magnesium iodide MgI$_{2}$ in P3m1, trigonal
functional: GW (G0W0@r²SCAN)
theoretical smallest direct gap: 5.857 eV

intermetallic MgNi$_{6}$Ga$_{8}$ in R$\bar{3}$, rhombohedral, (0001)-oriented surface, 9.6 Å thick film
functional: HSE06
theoretical band gap: 0.0 eV

cesium mercury aluminum fluoride CsHgAlF$_{6}$ in P312, trigonal, neutral $\mathrm{V_{F}}$, simulation box of 27 atoms
functional: HSE06
mean outward shift of the defect site's first shell of neighbours: 0.412 Å
largest shift of a host atom: 0.995 Å

TaCoAl5 in P4/mmm, neutral Ta vacancy, 28-atom cell, from the pure elements
functional: r2SCAN
formation energy: 0.1 eV

BaLaFeBiO$_{6}$ in Cm, monoclinic, neutral $\mathrm{H_{i}}$, simulation box of 30 atoms
functional: HSE06
net spin moment of the cell: 13 μB
largest spin moment on one atom: 4.052 μB

barium calcium fluoride Ba$_{2}$CaF$_{6}$ in Immm, orthorhombic
functional: r2SCAN
volume: 18 Å³ per atom

ZrSSe in P2/m, sheet, 4 layers
functional: HSE06+D3
cleavage energy: 0.3 J/m²

HfTiAsP in P$\bar{3}$m1, trigonal, $\mathrm{Pb_{As}}$, 1 of 8 replaced
functional: HSE06
density of states within about 0.4 eV of the Fermi level: 0.281 states/eV per atom

MoCo5 in P-62m, (10-10) surface, 15.1 Å film
functional: vdW-DF2
remark: doubtful: it includes the strain energy of another functional's geometry
surface energy: 2.2 J/m²

intermetallic Nb$_{4}$W$_{3}$ in R$\bar{3}$m, rhombohedral, (0001)-oriented surface, 13.0 Å thick film
functional: r²SCAN+SOC
surface energy: 3.3 J/m²

scandium selenide ScSe$_{2}$ in C2/m, monoclinic, (001)-oriented surface, 20.9 Å thick film
functional: HSE06
surface energy: 0.3 J/m²

intermetallic Y$_{2}$CuGa in P4/mmm, tetragonal, (110)-oriented surface, 9.7 Å thick film
functional: LDA
density of states within about 0.2 eV of the Fermi level: 0.846 states/eV per atom

intermetallic Ba$_{2}$Au$_{5}$Ag$_{5}$ in Pmmm, orthorhombic
functional: MACE-MPA-0 (machine-learned potential)
shear modulus (Hill average): 22.31 GPa
Young's modulus (Hill average): 59.87 GPa
Poisson's ratio (Hill average): 0.342

CsAlSe2 in C2/c, (001) surface, 22.2 Å film
functional: LDA
electron affinity: 2.9 eV

calcium nickel oxide CaNiO$_{3}$ in R$\bar{3}$c, rhombohedral, (11$\bar{2}$0)-oriented surface, 5.3 Å thick film
functional: r2SCAN
remark: doubtful: the gap is so narrow that the bands may be crossed or inverted
theoretical smallest direct gap: 0.143 eV

lanthanum palladium germanide La$_{2}$Pd$_{5}$Ge$_{2}$ in P4/mmm, tetragonal, neutral $\mathrm{V_{Pd}}$ (12-fold site), 36-atom host supercell, chemical potentials taken from the elemental phases
functional: r²SCAN+SOC
remark: doubtful: it includes the strain energy of another functional's geometry
formation energy: 1.0 eV

strontium tungsten oxide SrWO$_{4}$, film, in (010) orientation,, about 12 Å thick, orientation given in the ordered crystal's axes, with sulfur in place of the outermost oxygen
functional: TASK
electron affinity: 4.2 eV

intermetallic ErCuPb in P6$_{3}$mc, hexagonal
functional: HISS
density of states within about 0.2 eV of the Fermi level: 0.109 states/eV per atom
spin polarisation near the Fermi level: 16.83 %
largest spin moment on one atom: 3.028 μB

titanium sulfide TiS$_{2}$, $\mathrm{Ta_{Ti}}$ in a sheet, 25% Ta substitution
functional: PBEsol
work function: 5.5 eV

Sc3Te4 in C2/m, (110) surface, 11.6 Å film
functional: LDA
density of states within about 0.2 eV of the Fermi level: 0.535 states/eV per atom

titanium aluminum carbide Ti$_{3}$AlC$_{2}$ in P6$_{3}$/mmc, hexagonal
functional: r²SCAN+rVV10
density of states within about 0.4 eV of the Fermi level: 0.295 states/eV per atom

Ca$_{8}$As$_{5}$S in I$\bar{4}$, tetragonal, neutral $\mathrm{V_{As}}$ (site 2 of 2), simulation box of 28 atoms
functional: PBEsol
density of states within about 0.4 eV of the Fermi level: 0.104 states/eV per atom

intermetallic Fe$_{2}$Pd$_{9}$Bi in P4/mmm, tetragonal, $\mathrm{Co_{Pd}}$ (site 4 of 4), 1 of 18 replaced
functional: r2SCAN
density of states within about 0.4 eV of the Fermi level: 0.615 states/eV per atom
spin polarisation near the Fermi level: -42.75 %
net spin moment of the cell: 20.17 μB
largest spin moment on one atom: 3.642 μB

ytterbium rhodium silicide YbRh$_{2}$Si$_{2}$ in I4/mmm, tetragonal
functional: r²SCAN+rVV10
density of states within about 0.4 eV of the Fermi level: 2.146 states/eV per atom